Calculated properties

optB86b-vdW on r2SCAN geometries predicts that the point defect Ga_Rh in RhSi (Pnma) (remark: not checked against measurements) has a solution energy of Ga relative to bulk Ga and bulk Rh of 2.24 eV. PBE0-D3(BJ)/SMD//B3LYP-D4 predicts that Si–Si bond cleavage by aqueous NH2O⁻ at the (100)-like SiH(OH)-Si edge site of the H-terminated Si10 cage cluster (with 3 extra explicit water molecules and 1 M etchant, via an associative route) (remark: this method missed its lab check; the change with temperature is unreliable) has a per-bond log10 TST rate (rate in s⁻¹) for 1 M etchant at T = 80 °C of 6.3. optB86b-vdW on r2SCAN geometries gives the point defect W_i in Ta4N5 (I4/m) (remark: not checked against measurements) a heat of solution of W from bulk tungsten of 2.44 eV. transition-state theory with Eckart tunneling on r2SCAN-D4//ωB97X-D3(BJ) gives the gas-phase abstraction reaction of W(CH3)6 with CH3 to give W(CH2)(CH3)5 and CH4 (remark: not checked against measurements) a decadic logarithm of the reaction rate constant in cm³ per molecule per second at 100 °C in the high-pressure limit of -14.8, a decadic logarithm of the reaction rate constant in cm³ per molecule per second at 200 °C in the high-pressure limit of -14.4, a decadic logarithm of the reaction rate constant in cm³ per molecule per second at 300 °C in the high-pressure limit of -14.2 and a decadic logarithm of the reaction rate constant in cm³ per molecule per second at 400 °C in the high-pressure limit of -13.9. r2SCAN+rVV10 predicts that the reaction Cl* → Cl(g) (desorption of a radical) at a surface Ga atom on otherwise clean (2×4)-reconstructed (001) surface of GaP with mixed dimers (an adjacent P free of adsorbates, cell area 2.36 nm²) (remark: not checked against measurements) has an energy change on desorption of 2.80 eV. PBEsol on HSE06 geometries gives the Fe_Ga–Ge_Ga center in alpha-GaN (charge 0, spin 2, about C1 symmetry, nucleus: Ga with 4 N at 1.92 to 1.96 Å, 3.15 Å from the atom with the most spin, the higher in isotropic coupling's size of 2 such) (remark: the isotropic part lacks core polarization) a ⁶⁹Ga isotropic hyperfine coupling of 14.4 MHz and an axial hyperfine coupling constant b of ⁶⁹Ga (with A∥ = a + 2b) of 0.98 MHz. RPBE//r2SCAN+rVV10 predicts that the removal of one surface atom as GeO(g) on Ge(110) with a full H monolayer, one per outermost Ge, plus 4.4 adsorbed O per nm² (A = 1.36 nm² per surface cell) (remark: not checked against measurements; an upper bound) has a removal energy of the most easily removed site found, with surface species providing any ligands of 2.46 eV. RPBE//r2SCAN+rVV10 gives the reaction In* + F* + iPrOH(g) → In(OiPr)* + HF(g) at a top In atom (originally bonded to 6 F) on (01-12) facet of InF3 (A = 1.17 nm² per surface cell) (remark: not checked against measurements) a ΔE of ligand uptake of 0.38 eV. DD-r2SCAN predicts that the C_O–H_i center in bixbyite In2O3 (M_tot = 0 μ_B at q = +3, M_tot = 1 μ_B at q = +2, metastable state at q = +3) (remark: it has rearranged away from the named sites; one charge is never the lowest (negative U); such values missed their lab check) has a structural relaxation energy of the q = +3 state from the atomic positions of the q = +2 state of 1.25 eV, a Huang–Rhys factor for lattice relaxation after the charge-state change +2 → +3, evaluated in charge state +3 of 48, an effective vibrational quantum ħΩ at charge +3 along the generalized coordinate Q between charge states +3 and +2 of 23 meV, a structural relaxation energy of the q = +2 state from the atomic positions of the q = +3 state of 1.36 eV, a Huang–Rhys factor for lattice relaxation after the charge-state change +3 → +2, evaluated in charge state +2 of 43 and an effective vibrational quantum ħΩ at charge +2 along the generalized coordinate Q between charge states +3 and +2 of 28 meV. rev-vdW-DF2 gives the band of the antisymmetric Mo-O stretch of O bonded to Mo (one mode per cell) at the reacting site after the step O-H* + MoO2Cl2 → O-MoO2Cl* + HCl on OH/H-terminated GaAs(110) (one OH on each surface Ga, one H on each surface As) (A_cell = 1.4 nm²) (remark: the product may have lower forms) a harmonic frequency of 924 cm⁻¹. r2SCAN+rVV10 predicts that an O atom (bonded to C and Ti; accepting an H bond from O; one of 4 alike) of intact adsorbed Ti(OEt)4 on α-Al2O3 (0001) (hydroxylated, bridging OH: 15.3 nm⁻²) (coverage = 0.73/nm2) has a bond distance R(O–C) of 1.42 Å, a bond distance R(O–Ti) of 1.84 Å, a hydrogen-bond distance to the H of the donor O–H group of 1.84 Å and a height above the topmost non-hydrogen atom of the adsorbate-free surface of 2.2 Å. rev-vdW-DF2 gives CH3 adsorbed on aluminum-terminated RuAl(100) with a precoverage of 3.1 cyclopentadienyl per nm² (lateral cell area: 1.61 nm²) (remark: this method missed its lab check on clean surfaces; the clean surface's cell may differ in width) a ΔE_ads relative to the clean surface (positive = weaker adsorption) of 0.35 eV. harmonic transition-state theory on optB88-vdW//rev-vdW-DF2 gives the splitting of surface-bound MoO2Cl2 into adsorbed MoOCl2 and one oxygen adatom on the silicon-terminated (112) face of tetragonal MoSi2 precovered with 4.8 chlorine atoms per square nanometer (lateral cell area: 1.24 nm²) (remark: the same calculation in rev-vdW-DF2 missed its lab check on clean surfaces' barriers; the saddle has no imaginary mode on a rigid slab; the surface itself rearranges; the layer rearranges into a higher form than its reference, and a lower one may exist; may be too fast, as any rise to the separated fragments isn't counted) a log10 γ (reaction probability per gas-phase collision with the surface, no blocking by the layer, 300 °C) of 0.0. DD-RSH-CAM gives Li on Sb's site in stibnite Sb2S3 (Pnma) (on the 4c site with 6 S neighbours at a mean 2.84 Å) (remark: a lower state may be missing) a transition level ε(0/2-) measured from the VBM of 0.55 eV and a transition level ε(0/2-) measured down from the CBM of 1.26 eV. ωB97M-V//ωB97X-D3(BJ) gives the gas-phase protolysis Al(CH3)Cl2 + HCl → AlCl3 + CH4 an Eckart-barrier tunneling enhancement factor at the highest saddle point at 100 °C of 1.6, an Eckart-barrier tunneling enhancement factor at the highest saddle point at 200 °C of 1.3, an Eckart-barrier tunneling enhancement factor at the highest saddle point at 300 °C of 1.2 and an Eckart-barrier tunneling enhancement factor at the highest saddle point at 400 °C of 1.1. PBEsol on r2SCAN+rVV10 geometries predicts that a freestanding (001)-oriented monoclinic HfO2 (P21/c) thin film with a thickness of 6 cation layers (1 Y_Hf and 1 H_i in a bare 2×1 cell of 53 Å², dopants in the first subsurface cation layer) (remark: not checked against measurements; includes a move of the H to the surface) has an E_sol (bixbyite Y2O3 and H2O consumed, monoclinic HfO2 released) of -0.771 eV per Y and a dopant-induced shift in the vacuum-level step ΔE_vac (dopant side minus far side) of -0.96 eV.